Simulation summary

Calculations on the reaction HMe-amd* → Me-amd* + H* on Al/Ni-terminated NiAl(110) (HMe-amd: N,N'-dimethylacetamidine, Me-amd: N,N'-dimethylacetamidinate) with r2SCAN+rVV10//rev-vdW-DF2 (remark: not checked against measurements) yield an energy change of the surface reaction, each species adsorbed on its own of -0.32 eV.
Calculations on the gas-phase dissociation triaz⁺ → (CH3)2CHNNN⁺ + iPr (parent molecule: the neutral radical of the 1,3-diisopropyltriazenido ligand) with ωB97M-V//ωB97X-D3(BJ) (remark: not checked against measurements) yield a D(0 K) of 3.41 eV.
With HSE06-D3//r2SCAN+rVV10, we obtain for AlMe3 adsorbed on bare bixbyite Y2O3(111) (adsorbed as the whole molecule, 0.52 per square nanometre) (remark: not checked against measurements) an energy of adsorption from one-half of an isolated hexamethyldialuminum molecule of -2.57 eV.
Calculations on the (112) facet of tetragonal MoSi<sub>2</sub>, Si-terminated, with adsorbed NH<sub>2</sub> (slab cell with a surface area of 1.24 nm²) with rev-vdW-DF2 (remark: not checked against measurements; the surface itself rearranges; at best metastable in rev-vdW-DF2) yield an average formation energy per adsorbed species at 16.9 per square nanometre, relative to NH<sub>3</sub> and H<sub>2</sub> in the gas phase of -0.09 eV and an average formation energy per adsorbed species at 17.7 per square nanometre, relative to NH<sub>3</sub> and H<sub>2</sub> in the gas phase of 0.02 eV.
Calculations on gamma-phase Zn<sub>11</sub>Ni<sub>2</sub> with rev-vdW-DF2 yield an ω<sub>max</sub> (no LO–TO splitting) of 235 1/cm, a zero-point energy of 0.026 eV per atom and a vibrational contribution to the molar entropy at 298 K, per mole of formula units of 485.9 J/(mol K).
Calculations on interstitial carbon in monoclinic zirconium dioxide (No. 14) (charge +4, C1 symmetry, local vibrational mode: the highest of 4) with r2SCAN (remark: its lab check passed, but had no case like this; the structure may be metastable in r2SCAN) yield a change in harmonic wavenumber when the defect's carbon-12 atom is replaced by carbon-13 of -43.5 1/cm.
Calculations on F⁻ production by DEA to gas-phase WF<sub>5</sub>Cl with WF<sub>4</sub>Cl as the neutral fragment with CCSD(T)//ωB97X-D3(BJ) (remark: not checked against measurements; some of this molecule's thresholds have a large triples correction) yield a thermochemical reaction threshold ΔE(0 K) of 1.28 eV.
Calculations on a pair made of a vacant gallium site and a vacant arsenic site in CuAu-I ordered In<sub>0.5</sub>Ga<sub>0.5</sub>As (No. 115) (chemically ordered alloy, most stable configuration at every charge state) with DD-r2SCAN (remark: not checked against measurements) yield a transition level (0/2−) above E<sub>v</sub> of 0.33 eV, a dε(0/-2)/dP, referenced to the VBM of -92 meV/GPa and a ∂(E<sub>CBM</sub> − ε(0/-2))/∂P of 192 meV/GPa.
With PBEsol, we obtain for Al<sub>0.75</sub>Sc<sub>0.25</sub>N (wurtzite), Ga content 16.7% of cation sites (film orientation (0001), -3% biaxial strain, Al<sub>28</sub>Sc<sub>12</sub>Ga<sub>8</sub>N<sub>48</sub> simulation cell, one quasi-random structure) (remark: the same calculation in r2SCAN+rVV10 missed its lab check) an ε∞ (E ⊥ c) of 5.37 and an ε<sub>∞</sub>,∥ of 5.61.
Calculations on the gas-phase dissociation IrCp(CO)(SMe2) → IrCp(SMe2) + CO with ωB97M-V//ωB97X-D3(BJ) (remark: not checked against measurements; a ground state's spin is unsure) yield a dissociation energy at 0 K of 2.86 eV.
With r2SCAN+rVV10, we obtain for an unsupported 5-cation-layer Hf<sub>0.5</sub>Zr<sub>0.5</sub>O<sub>2</sub> (101) slab cleaved from the tetragonal P42/nmc phase (indices in the a, b, c = 3.6, 3.6, 5.2 Å setting, Hf/Zr alternating plane by plane, after adsorption of 1 HCl per side per 45 Å² cell) (remark: not checked against measurements) an effective coordination number in cation layer 1 from the surface, averaged over both faces of 5.9, an effective coordination number in cation layer 2 from the surface, averaged over both faces of 6.75 and an effective coordination number in cation layer 3 from the surface, averaged over both faces of 6.8.
Calculations on the etch step (*Si)SiH3 → *SiH + SiH2(g) (SiH2 leaving; once the site has reacted with 2 H2) on Si(100)-(2×1), with one H on each dimer atom (1.18 nm² cell) with HSE06-D3(BJ)//r2SCAN+rVV10 (remark: its k-points omit Γ, so the gap may be too wide) yield a calculated energy gap E<sub>g</sub> of the thin slab with its surface states prior to the reaction of 2.25 eV, a slab valence band maximum (VBM) including surface states, relative to vacuum, before reaction of -5.55 eV and a vacuum-referenced lowest unoccupied eigenvalue of the slab prior to the step of -3.30 eV.
With ωB97M-V/C-PCM//B3LYP-D4 with no outer waters, we obtain for the aqueous equilibrium [TaF2(OH)4]⁻ + HF ⇌ [TaOF3(OH)(H2O)]⁻ + H2O (remark: not checked against measurements, and ωB97M-V/SMD's mean absolute error on binding constants is 8.1 log units) a log K at 25 °C of 8.6.
Calculations on the reaction AlMe2* → AlMe* + Me* (further dissociation; following AlMe3 → AlMe2* + Me*; the grafted Al is bonded to three Ru of the surface) on bare Ru(0001) (1.01 nm² cell) with transition-state theory on rev-vdW-DF2//r2SCAN+rVV10 (remark: not checked against measurements; a higher saddle may lie on the way; a ligand had already left the adsorbed group, unlike in the equation; the starting fragment isn't quite the equation's; the surface rearranged as it relaxed) yield a log10(k/s⁻¹) at 100 °C of -0.3, a log10(k/s⁻¹) at 200 °C of 2.1, a log10(k/s⁻¹) at 300 °C of 3.7 and a log10(k/s⁻¹) at 400 °C of 4.9.
Calculations on the splitting of a free IrO<sub>2</sub>(OH)<sub>2</sub> molecule into neutral IrO(OH)<sub>2</sub> and O fragments with ωB97M-V//ωB97X-D3(BJ) (remark: not checked against measurements) yield a dissociation energy at 0 K of 2.94 eV.
Calculations on Ga-site Ge in free-standing GaSe single layer with HSE06 (remark: such sites, shapes and spins missed their lab check) yield a N_↑ − N_↓ (q = +1) of 0.0 μ_B, a d<sub>NN</sub>(Ge–Se), q = +1 of 2.42 Å, a Bader charge of the Ge atom in charge state +1 of 0.66 e, a N_↑ − N_↓ (q = 0) of 1 μ_B, a d<sub>NN</sub>(Ge–Se), q = 0 of 2.48 Å and a Bader charge of the Ge atom in charge state 0 of 0.56 e.